Computed values

[r2SCAN molecular dynamics] adsorbate-free Ru(0001), one impact of a neutral 15 eV Ar atom, incident along the normal, on a line that passes 0.77 Å from Ru at the top and 1.30 Å from Ru 2.0 Å below the top, slab at 0 K, at the moment of the greatest force on the projectile (remark: one trajectory, not a mean): total force on the impinging particle = 35.4 eV/Å, projectile distance to the closest ruthenium atom = 1.66 angstrom, depth of the projectile relative to the highest host atom (positive below, negative above) = -1.37 angstrom, Ek(projectile) = 3.50 eV
[r2SCAN molecular dynamics] Si(100)-(2×1), with one F on each dimer atom, one impact of a neutral 75 eV Ar atom, incident along the normal, aimed at a point 0.1 Å from the highest atom, which is F, on a line that passes 0.11 Å from F 1.5 Å above the top and 0.60 Å from Si at the top, slab at 0 K, at the moment of the greatest force on the projectile (remark: one trajectory, not a mean): total force on the impinging particle = 80.3 eV/Å, projectile distance to the closest fluorine atom = 1.13 angstrom, Ek(projectile) = 27.63 eV
[r2SCAN molecular dynamics] hydroxylated monoclinic HfO2(-111), with 2.3 terminal OH, 2.3 bridging OH and 2.3 H2O per nm², one impact of a neutral 25 eV Ar atom, incident along the normal, on a line that passes 1.16 Å from H 0.2 Å above the top and 1.18 Å from O 0.3 Å below the top, slab at 0 K, at the moment of the greatest force on the projectile (remark: one trajectory, not a mean): total force on the impinging particle = 21.8 eV/Å, projectile distance to the closest hafnium atom = 1.96 angstrom, depth of the projectile relative to the highest host atom (positive below, negative above) = 1.48 angstrom
[r2SCAN molecular dynamics] adsorbate-free W(110), one impact of a neutral 50 eV Ar atom, incident along the normal, aimed at a point 0.1 Å from the middle of the widest gap between the top atoms, on a line that passes 1.57 Å from W at the top and 1.73 Å from W at the top, slab at 0 K, at the moment of the greatest force on the projectile (remark: one trajectory, not a mean): total force on the impinging particle = 79.6 eV/Å, projectile distance to the closest tungsten atom = 1.48 angstrom, depth of the projectile relative to the highest host atom (positive below, negative above) = 0.83 angstrom, Ek(projectile) = 2.74 eV
[r2SCAN molecular dynamics] adsorbate-free TiN(100), one impact of a neutral 25 eV Kr atom, incident along the normal, aimed at a point 0.1 Å from the highest Ti atom, on a line that passes 0.10 Å from Ti 0.2 Å below the top and 0.10 Å from N 2.2 Å below the top, slab at 0 K, at the moment of the greatest force on the projectile (remark: one trajectory, not a mean): total force on the impinging particle = 39.9 eV/Å, projectile distance to the closest titanium atom = 1.72 angstrom, depth of the projectile relative to the highest host atom (positive below, negative above) = -1.37 angstrom, Ek(projectile) = 8.74 eV
[r2SCAN molecular dynamics] rearranged form of amorphous Al2O3 with F, one impact of a neutral 25 eV Ar atom, incident along the normal, aimed at a point 0.1 Å from the highest atom, which is F, on a line that passes 0.07 Å from F 1.3 Å above the top and 0.98 Å from Al at the top, slab at 0 K, at the moment of the greatest force on the projectile (remark: one trajectory, not a mean; a learned potential made the glass): total force on the impinging particle = 30.4 eV/Å, projectile distance to the closest fluorine atom = 1.54 angstrom, depth of the projectile relative to the highest host atom (positive below, negative above) = -2.58 angstrom, Ek(projectile) = 9.58 eV
[r2SCAN molecular dynamics] rearranged amorphous Si3N4 with F and NH, one impact of a neutral 50 eV Ar atom, incident along the normal, aimed at a point 0.1 Å from the middle of the widest gap between the top atoms, on a line that passes 0.24 Å from H 1.7 Å below the top and 0.37 Å from N 2.5 Å below the top, slab at 0 K, at the moment of the greatest force on the projectile (remark: one trajectory, not a mean; a learned potential made the glass): total force on the impinging particle = 30.4 eV/Å, projectile distance to the closest nitrogen atom = 1.62 angstrom, Ek(projectile) = 30.00 eV